| Crystal | Symmetry | System | Functional | Remark | Result |
|---|---|---|---|---|---|
| rutile titanium dioxide | - | (Mg_{Ti} + Ga_{Ti}) complex, charge -3, atom: Mg with 6 O at 2.02 to 2.05 Å, part of the defect | PBEsol ΔSCF on r2SCAN geometries | such values missed their lab check, which had only other elements; the frozen core may make Mg's shifts 10 to 20% too large | Mg 2p core-level shift with respect to Mg_Ti in the -2 charge state -0.09 eV |
| SiH3Cl* → SiH2Cl* + H* on Ni-precovered Ni/Si-terminated NiSi(111) (7.8 Ni/nm²) | - | in-plane cell area 1.16 nm² | r2SCAN+rVV10//rev-vdW-DF2 | the same calculation in rev-vdW-DF2 missed its lab check on clean surfaces' barriers; the saddle is mainly another motion than the bond's breaking | E_a,app (from the gas-phase reactant) -1.91 eV |
| cubic BAs | F-43m | interstitial Be, in the lowest form on its migration path | HSE06 | not checked against measurements | relaxation volume in charge state +2 with the Fermi level at the valence band maximum 6.8 Å³; V_rel (q = +2, E_F = CBM) 4.6 Å³ |
| the gas-phase protolysis HfCl4 + (CH3)3CNH2 → Hf((CH3)3CNH)Cl3 + HCl | - | - | transition-state theory with Eckart tunneling on PBE0-D3(BJ)//ωB97X-D3(BJ) | the same calculation in ωB97M-V missed its lab check on rates | log10 k_HPL at 100 °C (k in cm³/molecule/s) -21.8; log10 k_HPL at 200 °C (k in cm³/molecule/s) -20.3; log10 k_HPL at 300 °C (k in cm³/molecule/s) -19.3; log10 k_HPL at 400 °C (k in cm³/molecule/s) -18.6 |
| t-phase HfO2 (P42/nmc) with 18.8% Pr (cation-site basis) and 4.69% compensating O vacancies (O-site basis) | - | fully relaxed, single Hf26Pr6O61 SQS | r2SCAN | not checked against measurements; the tetragonal cell is distorted, and is tetragonal only on average; nearer to cubic than to tetragonal | mean electronic dielectric constant 4.61 |
| aqueous-phase scission of the yttrium–oxygen bond in YCl2(H2O)-OY(OH)2(H2O) (a molecular model for Y2O3) by H2O2 (whose oxygen–oxygen bond stays intact) | - | 1 M etchant, 3 more waters treated explicitly, bond from the metal to the incoming group forms first | r2SCAN-D4/SMD//B3LYP-D4 | this method missed its lab check; the metal has fewer neighbors than in many solids, so may react far more easily than its film; the metal may hold too few waters; ωB97M-V's barriers on metals are below measured ones; forms with a further bridge, which can be much lower, were left out | maximum Gibbs energy rise from the reactants or any minimum to a later transition state at 25 °C 33.9 kJ/mol; log10 of the Eyring rate constant per bond (s⁻¹) at 25 °C and 1 M etchant 6.9 |
| wurtzite zinc oxide | P63mc, #186 | (V_{Zn} + Ag_{Zn}) complex, charge 0, spin 1/2, about Cs symmetry, nucleus: O with 4 Zn at 1.98 Å, 2.98 Å from the atom with the most spin | HSE06 | the sign means little, as η is near 1 | ¹⁷O quadrupole coupling constant -0.45 MHz; η_Q 0.98 |
| MgAl2O4 in non-crystalline form | - | one He atom, lowest-energy site in one cell, centered 2.5 Å from the nearest atom of the pristine glass, shortest contact He–Mg 2.51 Å | r2SCAN on r2SCAN+rVV10 geometries | not checked against measurements; a learned potential made the glass | incorporation energy E_inc (free-gas reference, negative means bound) 0.11 eV |
| am-Ga2O3 | - | Ga atom (bonded to 4 O at 1.83 to 1.96 Å), quenched, defect-free, sample ID 5 | LAK on r2SCAN geometries | such values missed their lab check; a learned potential made the glass | ⁷¹Ga C_Q 23.0 MHz |
| carbon on the oxygen site with added fluorine near the interface of a-Al2O3 on a-InGaZnO4 | - | 1.2 angstroms inside the InGaZnO4 (amorphous) from interface 1 | HISS | one site in one model; its depth differs with its charge; includes a wider rearrangement of the stack; not checked against measurements | fluorine binding energy (positive when bound, relative to the free atom) for a charge-conserving reaction at q = -1 5.19 eV |
| a-Al2O3/bixbyite In2O3(001) | - | O atom (bonded to 3 Al at 1.82 to 1.97 Å; 3.2 Å from the defect's centre; 2.3 Å into the amorphous Al2O3 from the interface) at an O vacancy with added Cl (charge +1; 2.1 Å into the amorphous Al2O3 from the interface) in a stack | HSE06 ΔSCF | atoms' shifts narrowly missed their lab check; one small model of the interface; includes a wider rearrangement of the stack | change in the same atom's O 1s binding energy on introducing the defect 0.52 eV |
| zinc-blende ZnS(110), with one H2S for each top Zn, a third of them split into SH and H | - | band of the wag of SH2 bonded to Zn (the highest in wavenumber of 3 such; one mode per cell) at the reacting site after the step S-H* + MoO2Cl2 → S-MoO2Cl* + HCl, 1.2 nm² cell | PBEsol | not checked against measurements; the product may have lower forms; rough, from few k-points | IR intensity per cell summed over both in-plane directions 1.5 km/mol |